Formula & Symmetry & Theory & Remark & Excess enthalpy over a mechanical mixture of Pm-3m SrPb3 and Pm-3m BaPb3 [meV/atom] \\
\hline
BaSrPb6 & Fm-3m, #225 & PBEsol & doubtful: the cell and its end members may not have kept one structure & 3.985 \\